Calculated properties

AlI adsorbed on Al/Co-terminated CoAl(110) precovered with 5.5 P per nm², 0.91 nm² cell / RPBE//rev-vdW-DF2 (remark: the same calculation in rev-vdW-DF2 missed its lab check on clean surfaces; the program warned about an electronic state) / adsorbate binding energy (negative = attractive) -2.44 eV / adsorption energy penalty vs. the clean surface (positive = weaker binding) 0.23 eV
F$_{2}$ adsorbed on monolayer WS$_{2}$ (freestanding), coverage 0.72 per nm², intact / HSE06-D3//r²SCAN+rVV10 (remark: not checked against measurements; at best metastable, as a reacted form is lower in r2SCAN+rVV10) / electronic adsorption energy ΔE$_{ads}$, exothermic negative -0.08 eV
Ir(acac)3 on the B-covered Ir(211) surface (B coverage 2.2 nm⁻²), 1.82 nm² cell, acac: acetylacetonate / optB88-vdW//rev-vdW-DF2 (remark: the same calculation in rev-vdW-DF2 missed its lab check on clean surfaces) / adsorbate binding energy (negative = attractive) -3.07 eV / adsorption energy penalty vs. the clean surface (positive = weaker binding) 0.25 eV
CoCp(CO)2 adsorbed on Si-terminated CoSi2(111) precovered with 5.4 CH3 per nm², 1.49 nm² cell / RPBE//rev-vdW-DF2 (remark: the same calculation in rev-vdW-DF2 missed its lab check on clean surfaces; the surface itself rearranges) / adsorbate binding energy (negative = attractive) 0.86 eV / adsorption energy penalty vs. the clean surface (positive = weaker binding) 0.81 eV
CF$_{2}$C(OH)CHC(CF$_{3}$)OH adsorbed on the Al/Cu-terminated (001) surface of η2-CuAl, indexed with b < c < a / rev-vdW-DF2 (remark: this method missed its lab check) / adsorbate binding energy (negative = attractive) -2.34 eV / ΔE$_{f}$ [H$_{2}$O(g)/CH$_{4}$(g)/HF(g)/H$_{2}$(g) reference] 7.77 eV
PtF$_{3}$/Pt(111) / optB88-vdW//rev-vdW-DF2 (remark: the same calculation in rev-vdW-DF2 missed its lab check) / adsorbate binding energy (negative = attractive) -3.51 eV / reaction energy of formation from solid platinum, gaseous HF and gaseous H$_{2}$ 2.01 eV
chd adsorbed on Ru(0001) precovered with 11.8 H per nm², 1.02 nm² cell, chd: 1,3-cyclohexadiene / optB88-vdW//rev-vdW-DF2 (remark: the same calculation in rev-vdW-DF2 missed its lab check on clean surfaces) / adsorbate binding energy (negative = attractive) -1.62 eV / adsorption energy penalty vs. the clean surface (positive = weaker binding) 0.67 eV
CO adsorbed on the Ru/Si-terminated (110) facet of RuSi with CsCl-type structure at an Si precoverage of 14.4 per nm², 0.97 nm² cell / optB88-vdW//rev-vdW-DF2 (remark: the same calculation in rev-vdW-DF2 missed its lab check on clean surfaces; an adsorbed state may be short-lived) / adsorbate binding energy (negative = attractive) -0.62 eV / adsorption energy penalty vs. the clean surface (positive = weaker binding) 1.10 eV
CH$_{3}$ on Br-precovered Mo(321) (6.3 Br/nm²), 1.11 nm² cell / RPBE//rev-vdW-DF2 (remark: the same calculation in rev-vdW-DF2 missed its lab check on clean surfaces) / adsorbate binding energy (negative = attractive) -1.45 eV / adsorption energy penalty vs. the clean surface (positive = weaker binding) 0.89 eV
F2 adsorbed on fluorinated anatase TiO2(101), with 5.2 terminal F and 5.2 bridging F per nm², coverage 0.86 per nm², intact / HSE06-D3//r²SCAN+rVV10 (remark: not checked against measurements; at best metastable, as a reacted form is lower in r2SCAN+rVV10) / electronic adsorption energy ΔE$_{ads}$, exothermic negative -0.07 eV
O$_{2}$ on the bare 4H-SiC(11$\bar{2}$0) surface, coverage 0.93 per nm², intact / r²SCAN+rVV10 (remark: this method missed its lab check) / electronic adsorption energy ΔE$_{ads}$, exothermic negative -2.67 eV
TiCpCl3 adsorbed on Si-terminated C54-TiSi2(111) precovered with 5.1 I per nm², 1.36 nm² cell / r²SCAN+rVV10//rev-vdW-DF2 (remark: the same calculation in rev-vdW-DF2 missed its lab check on clean surfaces) / adsorbate binding energy (negative = attractive) -0.62 eV / adsorption energy penalty vs. the clean surface (positive = weaker binding) -0.03 eV
TiCpCl3 adsorbed on Al-terminated γ-TiAl(110) precovered with 5.8 C2H5 per nm², 1.37 nm² cell / optB88-vdW//rev-vdW-DF2 (remark: the same calculation in rev-vdW-DF2 missed its lab check on clean surfaces; the surface itself rearranges; may include a further rebuilding of the surface) / adsorbate binding energy (negative = attractive) -0.78 eV
CF$_{2}$ on hydroxyl-covered α-Al$_{2}$O$_{3}$ (1$\bar{1}$02) with μ1-OH and bridging OH densities of 4.1 and 4.1 nm⁻², respectively, coverage 0.82 per nm², intact / HSE06-D3//r²SCAN+rVV10 (remark: not checked against measurements; at best metastable, as a reacted form is lower in r2SCAN+rVV10) / electronic adsorption energy ΔE$_{ads}$, exothermic negative -1.68 eV
CH$_{3}$ on Si-terminated NbSi$_{2}$(10$\bar{1}$2) with 11.7 preadsorbed Si atoms per nm², 1.53 nm² cell / r²SCAN+rVV10//rev-vdW-DF2 (remark: the same calculation in rev-vdW-DF2 missed its lab check on clean surfaces; the layer has a lower arrangement that the search missed) / adsorbate binding energy (negative = attractive) -2.91 eV / adsorption energy penalty vs. the clean surface (positive = weaker binding) -0.39 eV
CH3 adsorbed on Si-terminated tetragonal MoSi2(112) precovered with 3.6 (Cp) per nm², 1.65 nm² cell / rev-vdW-DF2 (remark: this method missed its lab check on clean surfaces; the search may have missed a lower arrangement of the layer) / adsorbate binding energy (negative = attractive) -2.29 eV
acetylacetone (enol) adsorbed on α-cristobalite SiO2(101) with 4.9 NH2 per nm², coverage 0.61 per nm², intact / ωB97M-V//r²SCAN+rVV10 (remark: not checked against measurements; the surface is metastable, as it has a lower form) / electronic adsorption energy ΔE$_{ads}$, exothermic negative -0.63 eV
Ru(C5H5)2 adsorbed on the clean Ti(0001) surface, coverage 0.84 per nm², intact / r²SCAN+rVV10 (remark: this method missed its lab check; partly dissociated, with a bond stretched by over 18%; may include a change of the slab's magnetic state; the slab's magnetism is unchecked; the slab's magnetism is probably much exaggerated) / electronic adsorption energy ΔE$_{ads}$, exothermic negative -6.46 eV
MeOH adsorbed on diamond(111), with one H on each top C atom, coverage 1.14 per nm², intact / ωB97M-V//r²SCAN+rVV10 (remark: not checked against measurements) / electronic adsorption energy ΔE$_{ads}$, exothermic negative -0.22 eV
SiH$_{3}$(NiPr$_{2}$) on unpassivated In$_{0.5}$Ga$_{0.5}$As(110), coverage 0.69 per nm², intact / RPBE-D3//r²SCAN+rVV10 (remark: the same calculation in r2SCAN+rVV10 missed its lab check; the alloy is an ordered stand-in) / electronic adsorption energy ΔE$_{ads}$, exothermic negative -0.67 eV
trisilylamine adsorbed on Si(100)-(2×1), with one F on each dimer atom, coverage 0.85 per nm², intact / r²SCAN+rVV10 (remark: not checked against measurements; at best metastable, as a reacted form is lower in r2SCAN+rVV10) / electronic adsorption energy ΔE$_{ads}$, exothermic negative -0.52 eV
AlH2(MeCp) adsorbed on Al-terminated D023-ZrAl3(110) / RPBE//rev-vdW-DF2 (remark: the same calculation in rev-vdW-DF2 missed its lab check) / adsorbate binding energy (negative = attractive) -1.55 eV / reaction energy of formation from solid aluminum, gaseous CH$_{4}$ and gaseous H$_{2}$ 6.30 eV
Co(CH2CHCH2)(CO)3 adsorbed on Co/Si-terminated CoSi(100) precovered with 14.1 Si per nm², 1.56 nm² cell / r²SCAN+rVV10//rev-vdW-DF2 (remark: the same calculation in rev-vdW-DF2 missed its lab check on clean surfaces; the surface itself rearranges; the slab's lower magnetic state isn't used) / adsorbate binding energy (negative = attractive) -0.89 eV
RuCp2 adsorbed on bare Ge(111), with adatoms and rest atoms (2×2), coverage 0.60 per nm², intact / RPBE-D3//r²SCAN+rVV10 (remark: the same calculation in r2SCAN+rVV10 missed its lab check) / electronic adsorption energy ΔE$_{ads}$, exothermic negative -0.52 eV